Sn2Cd2SeTe3 (P4/mmm, No. 123) by PBE -> calculated band-gap energy 0.0 eV